Computed values

We ran GW (G0W0@PBEsol) on trigonal SiC in P3m1 ((10-10) in-plane biaxial strain of +2.4%, no out-of-plane cell relaxation) and found that its calculated band gap Eg is 2.4 eV. In the lab, unstrained SiC (phase not stated) shows a band gap of 2.86 eV (indirect).
We ran GW (G0W0@PBE) on trigonal InAl2Sb3 in P3m1 and found that its calculated band gap Eg is 1.0 eV.
When tetragonal CdHgSe2 in P-4m2 (at 1 gigapascals) is calculated with DFT (LDA), the calculated band gap Eg is 0.0 eV.
When tetragonal NaAgSe in P4/nmm ((001) plane strained biaxially by -1.5%) is calculated with hybrid DFT (HSE06), the calculated band gap Eg is 1.1 eV.
When Pt2GeSi in Pmc21 (-3% uniaxial strain along [010]) is calculated with DFT (PBE), the calculated band gap Eg is 0.0 eV.
We ran r2SCAN+D3(BJ) on trigonal Cd2ZnCl6 in P-3m1 and found that its calculated band gap Eg is 4.3 eV.
We ran HSEsol on Rb2S3 in Cmc21 and found that its calculated band gap Eg is 2.4 eV.
We ran HSE06@PBE on rhombohedral In4Al4P4Sb3As in R3m ((0001) plane strained biaxially by +1%) and found that its calculated band gap Eg is 0.7 eV.
We ran RPBE on rhombohedral In2Au3Sb5 in R3m and found that its calculated band gap Eg is 0.0 eV.
We ran PBE0@PBE on tetragonal GaAlN2 in P4/mmm ((001) plane strained biaxially by +1.6%) and found that its calculated band gap Eg is 3.0 eV.
We ran DFT (LDA) on trigonal In2Al4N3Sb3 in P3m1 (at 2 gigapascals) and found that its calculated band gap Eg is 0.0 eV.
When cubic Li2PdGa in F-43m is calculated with MS2, the calculated band gap Eg is 0.0 eV.
We ran GW (G0W0@PBEsol) on tetragonal ScGaN2 in P-4m2 (uniaxially strained by +3% along [100]) and found that its calculated band gap Eg is 2.9 eV.
When cubic Rb2KAlF6 in Fm-3m is calculated with DFT (PBEsol), the calculated band gap Eg is 6.6 eV.
When monoclinic Ga2PAs in Cm ((001) plane strained biaxially by +3%) is calculated with HSE06@PBE, the calculated band gap Eg is 1.1 eV. When unstrained GaP0.5As0.5 (alloy, F-43m) is measured, the band gap is 2.05 eV.
We ran hybrid DFT (HSE06) on a sheet of WMoS2Se2 (+3.2% uniaxial strain along a shortest lattice vector, other dimensions held) and found that its calculated band gap Eg is 1.8 eV.